Calculated properties

compound & symmetry & method & calculated DD-RSH-CAM E$_g$(min. direct) − E$_g$(fundamental) [eV] \\
\hline
tetragonal Ag$_2$HgSiSe$_4$ & I$\bar{4}$2m, No. 121 & DD-RSH-CAM with spin-orbit coupling & 0.03 \\
orthorhombic K$_2$S$_5$ & P2$_1$2$_1$2$_1$, No. 19 & DD-RSH-CAM & 0.08 \\
hexagonal Sc$_2$O$_2$S & P6$_3$/mmc, No. 194 & DD-RSH-CAM & 0.42 \\
monoclinic Mg$_2$ZnSe$_2$S & Cc, No. 9 & DD-RSH-CAM with spin-orbit coupling & 0.00 \\
stillwellite-type LaSiBO$_5$ & P3$_1$21, No. 152 & DD-RSH-CAM with spin-orbit coupling & 0.00 \\
Ba2LuBiO6 & R-3 & DD-RSH-CAM with spin-orbit coupling & 0.21 \\
triclinic Pb$_2$B$_2$O$_5$ & P1, No. 1 & DD-RSH-CAM with spin-orbit coupling & 0.11 \\
orthorhombic MgSc$_2$O$_4$ & Imma, No. 74 & DD-RSH-CAM & 0.11 \\
triclinic Bi$_4$O$_7$ & P$\bar{1}$, No. 2 & DD-RSH-CAM with spin-orbit coupling & 0.08 \\
monoclinic GaAl$_2$N$_3$ & Cm, No. 8 & DD-RSH-CAM with spin-orbit coupling & 0.00 \\
zircon-type ScAsO$_4$ & - & DD-RSH-CAM with spin-orbit coupling & 0.00 \\
monoclinic Cu$_2$ZrSeS$_2$ & C2/m, No. 12 & DD-RSH-CAM with spin-orbit coupling & 0.28 \\
pyrite-type ZnSe$_2$ & - & DD-RSH-CAM with spin-orbit coupling & 0.27 \\
gamma-Sr$_2$GeSe$_4$ & - & DD-RSH-CAM with spin-orbit coupling & 0.09 \\
trigonal Mg$_3$Ta$_6$O$_{11}$ & P$\bar{3}$m1, No. 164 & DD-RSH-CAM with spin-orbit coupling & 0.53 \\
orthorhombic Mg$_2$PN$_3$ & Cmc2$_1$, No. 36 & DD-RSH-CAM & 0.85 \\